DFT results

| crystal | symmetry | case | theory | remark | result |
|---|---|---|---|---|---|
| Al3 As2 Ga1 N6 | P3m1 | - | DFT (PBE) | doubtful | density of states within about 0.4 eV of the Fermi level 0.255 states/eV per atom |
| N4 Nb2 Ta1 V1 | P-6m2 | P-6m2 ordering, 18% unlike pairs | LAK | - | density of states within about 0.4 eV of the Fermi level 0.118 states/eV per atom |
| GaB5N3Sb3 | P-6m2 | - | rev-vdW-DF2 | - | density of states within about 0.4 eV of the Fermi level 0.245 states/eV per atom |
| Al3 Cu1 In2 O8 | Cm | -0.5% equibiaxial strain in (001) | DFT (LDA) | - | density of states within about 0.4 eV of the Fermi level 0.101 states/eV per atom; energy relative to the unstrained cell 0.518 meV/atom; mean in-plane stress, positive in tension -1.344 GPa |
| Mo1 Se9 W2 | Cmmm | - | DFT (r2SCAN) | - | density of states within about 0.4 eV of the Fermi level 0.731 states/eV per atom |
| Ge3 Pb1 Si2 | Cm | - | DFT (PBE) | - | density of states within about 0.4 eV of the Fermi level 0.094 states/eV per atom; shear modulus (Hill average) 36.60 GPa; Young's modulus (Hill average) 89.85 GPa |
| C5 Ge1 Si6 | P3m1 | at 4.5 GPa | DFT (r2SCAN) | - | density of states within about 0.4 eV of the Fermi level 0.123 states/eV per atom |
| Mn2 Te4 Zn1 | Fd-3m | +0.75% equibiaxial strain in (111) | DFT (PBE) | - | density of states within about 0.4 eV of the Fermi level 0.471 states/eV per atom; spin polarisation near the Fermi level 45.25 %; largest spin moment on one atom 3.701 μB; energy relative to the unstrained cell 0.576 meV/atom; mean in-plane stress, positive in tension 0.612 GPa |
| Co2 Si2 Ti1 V1 | Pmn2₁ | +1.5% equibiaxial strain in (001) | DFT (r2SCAN) | - | density of states within about 0.4 eV of the Fermi level 0.713 states/eV per atom; energy relative to the unstrained cell 6.190 meV/atom; mean in-plane stress, positive in tension 5.251 GPa |
| Cu3 Ni4 Sn7 | P3m1 | - | DFT (PBEsol) | - | density of states within about 0.4 eV of the Fermi level 0.748 states/eV per atom; spin polarisation near the Fermi level -5.65 %; largest spin moment on one atom 0.118 μB |
| Hf1 Nb2 O10 Zr2 | R-3m | - | r²SCAN+rVV10 | doubtful | density of states within about 0.4 eV of the Fermi level 0.521 states/eV per atom |
| Mo3 Te8 W1 | Pm | at 4 GPa | PBE+D3(BJ) | - | density of states within about 0.4 eV of the Fermi level 0.347 states/eV per atom |